Simulation summary

* AlN, O(N)–Y(Al) pair, most stable geometry for each charge state: DD-r²SCAN (remark: not checked against measurements) P_min (q = +1, EF at VBM), lowest principal value of the elastic dipole tensor Pij (P > 0 for expansion) 11.5 eV, intermediate principal component of the defect elastic dipole in charge state +1, Fermi energy at the valence-band maximum, positive for a defect that expands the host 14.3 eV, largest eigenvalue of the defect force-dipole tensor at charge +1, with the Fermi level at the valence band edge (positive when the defect expands the lattice) 18.2 eV
* polar orthorhombic HfO2 (Pca21, orthorhombic), O(i) center, most stable geometry for each charge state: DD-r²SCAN (remark: not checked against measurements) lowest eigenvalue of the elastic dipole tensor in charge state 0 (positive for lattice expansion) 0.8 eV, median of the three elastic dipole tensor eigenvalues for the defect with charge 0 (positive when the crystal tends to expand) 10.1 eV, largest eigenvalue of the defect force-dipole tensor at charge 0 (positive when the defect expands the lattice) 16.7 eV